First-principles data

| Crystal | Symmetry | observed | Functional | Result |
|---|---|---|---|---|
| tetragonal Lu2Ge2O7 | - | - | hybrid DFT (HSE06) | calculated E_g (direct) 5.65 eV; calculated band gap including spin-orbit coupling 5.64 eV; crystal density 7.24 g/cm³; decomposition energy ΔE_d (compound minus competing phases) -19 meV per atom |
| tetragonal Zn2SeS | P-4m2 | - | hybrid DFT (HSE06) | calculated E_g (direct) 2.82 eV |
| Li2ZrN2 | P-3m1 | - | hybrid DFT (HSE06) | calculated E_g (direct) 3.54 eV; calculated band gap including spin-orbit coupling 2.76 eV |
| orthorhombic Cu3MoAsSe3 | Pma2 | - | hybrid DFT (HSE06) | calculated E_g (direct) 1.27 eV; calculated band gap including spin-orbit coupling 1.19 eV |
| orthorhombic ZnSiN2 | - | - | hybrid DFT (HSE06) | calculated E_g (direct) 5.17 eV |
| monoclinic Al7O9N | C2/m | - | hybrid DFT (HSE06) | calculated E_g (direct) 6.26 eV |
| tetragonal AgAu2TaSe4 | P-42m | - | hybrid DFT (HSE06) | calculated E_g (direct) 2.16 eV; calculated band gap including spin-orbit coupling 1.51 eV |
| tetragonal Ga4SnSb2Te | I-42m | - | hybrid DFT (HSE06) | calculated E_g (direct) 0.79 eV |
| orthorhombic TlAlO3 | Pnma | - | hybrid DFT (HSE06) | calculated E_g (direct) 2.10 eV; calculated band gap including spin-orbit coupling 2.10 eV |
| rhombohedral Cs3K(SO4)Te | R3m | - | hybrid DFT (HSE06) | calculated E_g (direct) 3.06 eV; crystal density 3.23 g/cm³; decomposition energy ΔE_d (compound minus competing phases) 29 meV per atom |
| Cu2BeSiTe4 | I-4 | - | HSEsol | calculated E_g (direct) 1.78 eV; crystal density 5.74 g/cm³ |
| cubic Mg3V2O8 | P4_332 | Mg3V2O8 (Cmce): optical gap = 3.85 eV (fundamental absorption boundary, optical absorption) | r2SCAN+U | calculated E_g (direct) 3.81 eV |
| La2SnO | P3121 | - | hybrid DFT (HSE06) | calculated E_g (direct) 0.16 eV; calculated band gap including spin-orbit coupling 0.00 eV |
| orthorhombic Ba4Sc2Hf2O11 | Ima2 | - | hybrid DFT (HSE06) | calculated E_g (direct) 3.36 eV |
| hexagonal SrBe3O4 | P6_322 | - | hybrid DFT (HSE06) | calculated E_g (direct) 6.06 eV |
| monoclinic Bi2GeTeO8 | P2/c | - | hybrid DFT (HSE06) | calculated E_g (direct) 2.41 eV; calculated band gap including spin-orbit coupling 2.34 eV |